Simulation summary

Within DFT (PBEsol), SrMnCoAs₂ (I-4m2) is found to have a DOS near EF (about ±0.4 eV) of 0.736 states/eV per atom, an electron spin polarization in an energy window around EF of -23.38 % and a largest local magnetic moment (spin contribution) of 1.335 Bohr magnetons.
Within DFT (PBE), monoclinic barium bismuthate (C2/m) is found to have a DOS near EF (about ±0.4 eV) of 0.078 states/eV per atom.
Within DFT (r2SCAN), neutral gold on the copper site in CuAuSn (I4/mmm) (30-atom supercell) is found to have a DOS near EF (about ±0.4 eV) of 0.274 states/eV per atom.
Within r2SCAN+SOC, Ta₂SiGe (Imm2) is found to have a DOS near EF (about ±0.4 eV) of 0.370 states/eV per atom.
Within DFT (PBEsol), Ge substituting for Si (next to 6 Mn and 3 Ta) in TaMnSi (P31m) (1 in 9) is found to have a DOS near EF (about ±0.4 eV) of 0.702 states/eV per atom, an electron spin polarization in an energy window around EF of 13.40 %, a net spin magnetic moment per cell of 5.151 Bohr magnetons and a largest local magnetic moment (spin contribution) of 0.715 Bohr magnetons.
Within DFT (r2SCAN), bismuth substituting for tellurium (next to 3 Ti) in WTiTe₄ (P-6m2) (Bi doping level: 25%) (remark: doubtful: the average over energy may be far from the value at the Fermi level itself, and can even change the other way) is found to have a DOS near EF (about ±0.4 eV) of 0.345 states/eV per atom.
Within DFT (r2SCAN), a neutral vacancy on the tungsten sublattice (site 1 of 2) in W₂MoReS₈ (Pmm2) (24-atom supercell) (remark: doubtful) is found to have a DOS near EF (about ±0.4 eV) of 0.517 states/eV per atom.
PdSeS (Pca2₁) was studied in rev-vdW-DF2 (remark: doubtful), where its DOS near EF (about ±0.4 eV) equals 0.196 states/eV per atom.
Within PW91, a neutral Ti-on-Sc antisite in ScTiN2 (R-3m) (28-atom cell) is found to have a DOS near EF (about ±0.4 eV) of 0.319 states/eV per atom.
HfMoS₃Te (P3m1) was studied in DFT (PBE) (remark: doubtful), where its DOS near EF (about ±0.4 eV) equals 0.236 states/eV per atom.
Within LAK, P substituting for Ge in SnGe (R-3m) (25% P) is found to have a DOS near EF (about ±0.4 eV) of 0.187 states/eV per atom.
Within PBE+SOC, In₃Sb (Pmm2) is found to have a DOS near EF (about ±0.4 eV) of 0.429 states/eV per atom.
Sulfur substituting for nitrogen (next to 1 Hf, 3 Ti and 2 Zr) in HfZr₂Ti₃N₆ (Cm) (S doping level: 4.17%) was studied in DFT (PBEsol), where its DOS near EF (about ±0.4 eV) equals 0.385 states/eV per atom.
ε-Au₃In was studied in DFT (r2SCAN), where its DOS near EF (about ±0.4 eV) equals 0.293 states/eV per atom.
A neutral vacancy on the tungsten sublattice in TaWS₄ (P-3m1) (36-atom supercell) was studied in PBE+D3(BJ), where its DOS near EF (about ±0.4 eV) equals 0.370 states/eV per atom.
Within DFT (PBE), a neutral vacancy on the silicon sublattice in PtPdSi (F-43m) (24-atom supercell) (remark: doubtful) is found to have a DOS near EF (about ±0.4 eV) of 0.302 states/eV per atom.
nickel monoaluminide (R-3m) was studied in PW91, where its DOS near EF (about ±0.4 eV) equals 0.441 states/eV per atom.
Cu2NI (I-4m2) was studied in DFT-LDA, where its DOS near EF (about ±0.4 eV) equals 0.601 states/eV per atom.
Within DFT (r2SCAN), antimony substituting for silicon (site 3 of 4) in LaTi₃Si₄ (Pm) (Sb doping level: 25%) is found to have a DOS near EF (about ±0.4 eV) of 0.587 states/eV per atom.
A neutral vacancy on the tantalum sublattice in anti-CdI2-type tantalum hemicarbide (27-atom supercell) was studied in DFT (r2SCAN), where its DOS near EF (about ±0.4 eV) equals 0.369 states/eV per atom.
Within DFT (r2SCAN), ScNb₃Re₂ (Imm2) is found to have a DOS near EF (about ±0.4 eV) of 0.504 states/eV per atom.
Within DFT (PBEsol), tin substituting for germanium (site 1 of 4) in NbMoGe₄ (Pmc2₁) (Sn doping level: 6.25%) is found to have a DOS near EF (about ±0.4 eV) of 0.383 states/eV per atom.
Nitrogen substituting for oxygen (4-fold site) in KNb₄O₅F (P4/mmm) (1 out of 15) was studied in DFT (PBEsol), where its DOS near EF (about ±0.4 eV) equals 0.289 states/eV per atom.
Within DFT (PBE), TaNbP₂ (P-6m2) is found to have a DOS near EF (about ±0.4 eV) of 0.242 states/eV per atom.